{"formula": "Ir2In2B", "sg": "Immm", "case": "at 1.5 GPa", "xc": "r2SCAN", "lowest q = 0 optical phonon frequency ν_opt (minus sign if imaginary) [cm^-1]": 80.13}
{"formula": "rhombohedral Lu₂C₃N₆", "sg": "R32, no. 155", "case": "ε_biax = +2.25% in the (10-10) plane", "xc": "r2SCAN", "lowest q = 0 optical phonon frequency ν_opt (minus sign if imaginary) [cm^-1]": 94.82, "average high-frequency dielectric constant": 3.685, "mean long-wavelength refractive index": 1.920}
{"formula": "trigonal Li₂BaCaSb₂", "sg": "P-3m1, no. 164", "xc": "PBE0", "lowest q = 0 optical phonon frequency ν_opt (minus sign if imaginary) [cm^-1]": 71.74}
{"formula": "tetragonal Ba₂AuSb", "sg": "P4/mmm, no. 123", "xc": "PET-OMat-S (machine-learned potential)", "lowest q = 0 optical phonon frequency ν_opt (minus sign if imaginary) [cm^-1]": 12.52}
{"formula": "rhombohedral CoMn", "sg": "R-3m, no. 166", "xc": "r2SCAN", "lowest q = 0 optical phonon frequency ν_opt (minus sign if imaginary) [cm^-1]": 122.2}
{"formula": "orthorhombic Ba₂Ni₂SnSbGe₄", "sg": "Amm2, no. 38", "case": "same cell size and shape as Ba₂Pt₂SnSbGe₄", "xc": "PET-OMat-S (machine-learned potential)", "lowest q = 0 optical phonon frequency ν_opt (minus sign if imaginary) [cm^-1]": 59.00}
{"formula": "rhombohedral ordered Sn₀.₅Ge₀.₂Si₀.₃", "sg": "R3m, no. 160", "case": "at 3 GPa", "xc": "r2SCAN", "lowest q = 0 optical phonon frequency ν_opt (minus sign if imaginary) [cm^-1]": 29.12}
{"formula": "Tl2HSBr", "sg": "P21/m", "xc": "r2SCAN", "lowest q = 0 optical phonon frequency ν_opt (minus sign if imaginary) [cm^-1]": 23.74, "average high-frequency dielectric constant": 5.633, "mean long-wavelength refractive index": 2.373}